{"formula": "Ti3NTe", "sg": "Cmcm", "xc": "r2SCAN meta-GGA", "density of states within about 0.4 eV of the Fermi energy [states/eV per atom]": 0.680}
{"formula": "LaCuZnGa2", "sg": "I-4m2", "xc": "BEEF-vdW", "density of states within about 0.4 eV of the Fermi energy [states/eV per atom]": 0.457}